First-principles data

At the DFT-r2SCAN level, EuAl2Si2O8 [P-3c1, No. 165] shows a m*_DOS (electrons) of 0.29 mₑ, a CB effective density of states at 300 K of 4e+18 cm⁻³, an energy offset of the next same-spin conduction band of 0.55 eV, a spin splitting between the conduction band edges of 0.15 eV and a separation of the two highest valence bands in the VBM spin channel of 0.00 eV.
According to r2SCAN+rVV10, C20H16N2 [P21, No. 4] has a m*_DOS (electrons) of 3.3 mₑ, a CB effective density of states at 300 K of 1.5e+20 cm⁻³, an energy separation between the two lowest conduction bands of 0.05 eV, a hole eff. mass of 6.4 mₑ, a DOS effective mass m*_DOS (holes) of 5.4 mₑ and a Nv at 300 K of 3.2e+20 cm⁻³.
According to r2SCAN+rVV10, CsScSnCl6 [P312, No. 149] has a m*_DOS (electrons) of 31 mₑ, a CB effective density of states at 300 K of 4.4e+21 cm⁻³, an energy separation between the two lowest conduction bands of 0.00 eV, a hole eff. mass of 17 mₑ, a DOS effective mass m*_DOS (holes) of 14 mₑ and a Nv at 300 K of 1.3e+21 cm⁻³.
According to DFT-r2SCAN, Li3PaNp3S8 [R-3m] has a m*_DOS (electrons) of 0.70 mₑ, a CB effective density of states at 300 K of 1.5e+19 cm⁻³, an energy offset of the next same-spin conduction band of 0.07 eV, a DOS effective mass m*_DOS (holes) of 11 mₑ, a Nv at 300 K of 9.5e+20 cm⁻³ and a separation of the two highest valence bands in the VBM spin channel of 0.47 eV.
According to r2SCAN+rVV10, C9H8S3 [P212121, No. 19] has a m*_DOS (electrons) of 5.5 mₑ, a CB effective density of states at 300 K of 3.2e+20 cm⁻³, an energy separation between the two lowest conduction bands of 0.00 eV, a hole eff. mass of 19 mₑ, a DOS effective mass m*_DOS (holes) of 15 mₑ and a Nv at 300 K of 1.5e+21 cm⁻³.
According to r2SCAN+U, CsTiVF6 [Imma, No. 74] has a m*_DOS (electrons) of 6.2 mₑ, a CB effective density of states at 300 K of 3.9e+20 cm⁻³, an energy offset of the next same-spin conduction band of 0.12 eV, a spin splitting between the conduction band edges of 0.71 eV, a hole eff. mass of 5.6 mₑ and a DOS effective mass m*_DOS (holes) of 4.2 mₑ.
At the r2SCAN+rVV10 level, C14H14IN3O2 [P-1, No. 2] shows a m*_DOS (electrons) of 3.6 mₑ, a CB effective density of states at 300 K of 1.7e+20 cm⁻³, an energy separation between the two lowest conduction bands of 0.16 eV, a hole eff. mass of 32 mₑ, a DOS effective mass m*_DOS (holes) of 12 mₑ and a Nv at 300 K of 1e+21 cm⁻³.
According to DFT-r2SCAN, Sc3BSe6 [Cmc21, No. 36] has a m*_DOS (electrons) of 1.8 mₑ, a CB effective density of states at 300 K of 6.2e+19 cm⁻³, an energy separation between the two lowest conduction bands of 0.00 eV, a hole eff. mass of 0.60 mₑ, a DOS effective mass m*_DOS (holes) of 1.8 mₑ and a Nv at 300 K of 6.1e+19 cm⁻³.
At the r2SCAN+rVV10 level, Cs2CaI3Br [Immm] shows a m*_DOS (electrons) of 1.4 mₑ, a CB effective density of states at 300 K of 4.3e+19 cm⁻³, an energy separation between the two lowest conduction bands of 0.09 eV, a hole eff. mass of 3.5 mₑ, a DOS effective mass m*_DOS (holes) of 6.2 mₑ and a Nv at 300 K of 3.9e+20 cm⁻³.
According to r2SCAN+rVV10, C12H32O22Yb2 [P-1, No. 2] has a m*_DOS (electrons) of 20 mₑ, a CB effective density of states at 300 K of 2.2e+21 cm⁻³, an energy offset of the next same-spin conduction band of 0.01 eV, a spin splitting between the conduction band edges of 4.30 eV, a DOS effective mass m*_DOS (holes) of 18 mₑ and a Nv at 300 K of 1.9e+21 cm⁻³.
According to DFT-r2SCAN, CeNp3O8 [Cmmm] has a m*_DOS (electrons) of 9.9 mₑ, a CB effective density of states at 300 K of 7.8e+20 cm⁻³, an energy offset of the next same-spin conduction band of 0.00 eV, a spin splitting between the conduction band edges of 0.22 eV, a hole eff. mass of 5.4 mₑ and a DOS effective mass m*_DOS (holes) of 4.0 mₑ.
According to r2SCAN+U, CrPa(PO4)2 [C2/m, No. 12] has a m*_DOS (electrons) of 13 mₑ, a CB effective density of states at 300 K of 1.2e+21 cm⁻³, an energy offset of the next same-spin conduction band of 0.20 eV, a spin splitting between the conduction band edges of 0.49 eV, a hole eff. mass of 17 mₑ and a DOS effective mass m*_DOS (holes) of 17 mₑ.
According to r2SCAN+rVV10, BaSrMgAsP [Cmc21, No. 36] has a m*_DOS (electrons) of 0.47 mₑ, a CB effective density of states at 300 K of 8.2e+18 cm⁻³, an energy separation between the two lowest conduction bands of 1.00 eV, a hole eff. mass of 0.69 mₑ, a DOS effective mass m*_DOS (holes) of 0.81 mₑ and a Nv at 300 K of 1.8e+19 cm⁻³.
According to DFT-r2SCAN, NaHgGaF6 [P-31c] has a m*_DOS (electrons) of 0.65 mₑ, a CB effective density of states at 300 K of 1.3e+19 cm⁻³, an energy separation between the two lowest conduction bands of 0.86 eV, a hole eff. mass of 18 mₑ, a DOS effective mass m*_DOS (holes) of 26 mₑ and a Nv at 300 K of 3.3e+21 cm⁻³.
At the r2SCAN+U level, FePaV2O8 [Cm, No. 8] shows a m*_DOS (electrons) of 5.4 mₑ, a CB effective density of states at 300 K of 3.2e+20 cm⁻³, an energy offset of the next same-spin conduction band of 0.00 eV, a spin splitting between the conduction band edges of 0.09 eV, a hole eff. mass of 4.4 mₑ and a DOS effective mass m*_DOS (holes) of 4.4 mₑ.
According to r2SCAN+rVV10, Cs3Ce2YS6 [C2/m] has a m*_DOS (electrons) of 0.87 mₑ, a CB effective density of states at 300 K of 2e+19 cm⁻³, an energy offset of the next same-spin conduction band of 0.25 eV, a spin splitting between the conduction band edges of 0.09 eV, a DOS effective mass m*_DOS (holes) of 14 mₑ and a Nv at 300 K of 1.3e+21 cm⁻³.
At the DFT-r2SCAN level, HgZnO2 [R-3m, No. 166] shows a m*_DOS (electrons) of 0.38 mₑ, a CB effective density of states at 300 K of 6e+18 cm⁻³, an energy separation between the two lowest conduction bands of 4.35 eV, a hole eff. mass of 1.3 mₑ, a DOS effective mass m*_DOS (holes) of 6.0 mₑ and a Nv at 300 K of 3.7e+20 cm⁻³.
According to r2SCAN+rVV10, C9H16ClNO5 [P-1, No. 2] has a m*_DOS (electrons) of 4.0 mₑ, a CB effective density of states at 300 K of 2e+20 cm⁻³, an energy separation between the two lowest conduction bands of 0.10 eV, a hole eff. mass of 6.5 mₑ, a DOS effective mass m*_DOS (holes) of 8.7 mₑ and a Nv at 300 K of 6.4e+20 cm⁻³.
At the r2SCAN+rVV10 level, Cs2CdCl3F [Immm] shows a m*_DOS (electrons) of 0.49 mₑ, a CB effective density of states at 300 K of 8.7e+18 cm⁻³, an energy separation between the two lowest conduction bands of 2.02 eV, a hole eff. mass of 2.6 mₑ, a DOS effective mass m*_DOS (holes) of 6.0 mₑ and a Nv at 300 K of 3.7e+20 cm⁻³.
According to DFT-r2SCAN, ZnRhF6 [P-31c, No. 163] has a m*_DOS (electrons) of 14 mₑ, a CB effective density of states at 300 K of 1.3e+21 cm⁻³, an energy offset of the next same-spin conduction band of 1.86 eV, a hole eff. mass of 21 mₑ, a DOS effective mass m*_DOS (holes) of 34 mₑ and a Nv at 300 K of 5.1e+21 cm⁻³.
At the DFT-r2SCAN level, Li4BaB2N4 [P-1] shows a m*_DOS (electrons) of 1.9 mₑ, a CB effective density of states at 300 K of 6.4e+19 cm⁻³, an energy separation between the two lowest conduction bands of 0.18 eV, a hole eff. mass of 1.6 mₑ, a DOS effective mass m*_DOS (holes) of 2.4 mₑ and a Nv at 300 K of 9.1e+19 cm⁻³.
At the r2SCAN+rVV10 level, Sr8N4S [F-43m] shows a m*_DOS (electrons) of 6.5 mₑ, a CB effective density of states at 300 K of 4.1e+20 cm⁻³, an energy separation between the two lowest conduction bands of 0.31 eV, a hole eff. mass of 1.5 mₑ, a DOS effective mass m*_DOS (holes) of 5.0 mₑ and a Nv at 300 K of 2.8e+20 cm⁻³.
At the DFT-r2SCAN level, AcMnIO6 [P312, No. 149] shows a m*_DOS (electrons) of 0.62 mₑ, a CB effective density of states at 300 K of 1.2e+19 cm⁻³, an energy offset of the next same-spin conduction band of 0.69 eV, a hole eff. mass of 20 mₑ, a DOS effective mass m*_DOS (holes) of 14 mₑ and a Nv at 300 K of 1.4e+21 cm⁻³.
At the DFT-r2SCAN level, RuAl3 [P42/mnm] shows a m*_DOS (electrons) of 1.2 mₑ, a CB effective density of states at 300 K of 3.3e+19 cm⁻³, an energy separation between the two lowest conduction bands of 0.04 eV, a hole eff. mass of 0.52 mₑ, a DOS effective mass m*_DOS (holes) of 1.4 mₑ and a Nv at 300 K of 4e+19 cm⁻³.